* ScYSi2O7 (C2), +1.6% biaxial strain parallel to (100): RPBE calculated direct gap E_g,dir 4.908 eV
* Ga3Al3As5Sb (P3m1), +2% biaxial strain in the (0001) plane: GGA-PBEsol E_strained − E_unstrained 8.497 meV/atom, mean in-plane stress (negative in compression) 2.781 GPa
* GaIn2BN4 (P3m1): GGA-PBEsol ρ_calc 6.328 g cm⁻³, nearest-neighbor distance averaged over all atoms 1.877 angstrom, lattice constant a 3.218 angstrom, unit-cell edge length c 21.43 angstrom, average distance from the B site to its 4 nearest neighbors 1.820 angstrom
* Ga2B3P5 (Imm2), +1.2% uniaxial strain along [001]: GGA-PBEsol lattice constant a 3.406 angstrom, lattice parameter b 17.11 angstrom, unit-cell edge length c 5.036 angstrom, ρ_calc 3.699 g cm⁻³, nearest-neighbor distance averaged over all atoms 2.056 angstrom, minimum distance from P to its nearest neighbors 1.992 angstrom
* wurtzite SiC, (11-20) plane strained biaxially by +2%, remaining dimensions unchanged: GW (G₀W₀@PBE) calculated direct gap E_g,dir 4.843 eV [experiment: unstrained SiC (cubic, F-43m): smallest direct gap = 6.0 eV (300 K)]
* PdSn (Pnma): GGA-PBE DOS near E_F (about ±0.2 eV) 0.243 states/eV per atom
* B2 CoFe (Pm-3m): PET-OMat-S (machine-learned potential) (remark: without LO-TO splitting) highest optical phonon frequency at Γ 240 cm^-1
* Al2NiNb3C (Fd-3m): GGA-PBE average volume per atom 14.3 Å³ per atom